| Compound | Case | Theory | Remark | Energy barrier to migrate 10 Å from the most stable site [eV] |
|---|---|---|---|---|
| interstitial Zn in amorphous SnO2 | charge +2, mean over cells | DD-PBE0 on r2SCAN geometries | not checked against measurements; a learned potential made the glass; may be too low, as a lower state was found | 2.47 |
| interstitial K in amorphous Y2Si2O7 | charge +1, mean over cells | PBEsol on r2SCAN geometries | not checked against measurements; a learned potential made the glass; a lower path may be missing | 3.30 |
| interstitial Ca in amorphous Zn2SiO4 | charge +2, mean over cells | DD-PBE0 on r2SCAN geometries | not checked against measurements; a learned potential made the glass; a lower path may be missing | 2.55 |
| interstitial Au in amorphous InGaZnO4 | charge +1, mean over cells | HSE06 on r2SCAN geometries | not checked against measurements; a learned potential made the glass | 2.47 |
| interstitial Ru in amorphous Nb2O5 | charge +3, mean over cells | r2SCAN+rVV10 on r2SCAN geometries | not checked against measurements; a learned potential made the glass; a lower path may be missing | 1.99 |
| an extra Ge atom in amorphous In2O3 | charge +4, mean over cells | r2SCAN+rVV10 on r2SCAN geometries | not checked against measurements; a learned potential made the glass; a lower path may be missing | 3.05 |
| an extra In atom in amorphous Ta3N5 | charge +3, mean over cells | r²SCAN | not checked against measurements; a learned potential made the glass; a lower path may be missing | 4.00 |
| interstitial Mo in amorphous Y2Si2O7 | charge 0, mean over cells | r²SCAN | not checked against measurements; a learned potential made the glass; a lower path may be missing | 3.02 |